Calculated properties

formula  system  functional  remark  net spin moment [μ_B/atom]
NiRu  (100)-oriented film, ~8 Å slab cut parallel to {111} of the cubic parent structure, with Co occupying the outermost Ni sites  DFT-LDA  doubtful  0.4